DFT results

DFT (r2SCAN) gives orthorhombic CaIrIn4 (Pmma) a volume per atom of 23.2 A^3/atom.